Simulation summary

formula, symmetry, system, theory, remark, electron affinity [eV]
NaSnBr3 (sodium tin tribromide), -, two-dimensional crystal, HISS+SOC, -, 3.79
SrCa3Ge2, Pmc21, "(0 1 0) surface plane, film 9.0 angstroms in thickness", r2SCAN, -, 2.10
In3GaSe3S, Pm, "two-dimensional crystal, 1 layer thick", HSE06+D3(BJ), doubtful, 3.95
KAg2VO4, I-42m, "(1 0 0) surface plane, film 11.6 angstroms in thickness", HISS, -, 3.31
CsCoF3, P63/mmc, "(11-20) surface plane, film 9.3 angstroms in thickness", r2SCAN, -, 3.55
AgAlS2 (silver aluminum disulfide), Pna21, "(0 1 0) surface plane, film 7.9 angstroms in thickness", LDA, -, 4.22
SrCaAg2As2, P-3m1, "(11-20) surface plane, film 11.1 angstroms in thickness", HSE06, -, 3.48
Ce2N2Se, P-3m1, "(10-11) surface plane, film 6.1 angstroms in thickness", r²SCAN+D3(BJ)-ATM, -, 1.77